Calculated properties

CaZn2CdO4 (Pm) by GGA-PBE -> average volume per atom 14.3 Å³/atom
YAlGa2N4 (I-4), -1.6% uniaxial strain along [001] by r²SCAN -> mean transverse strain ε_trans 0.645 %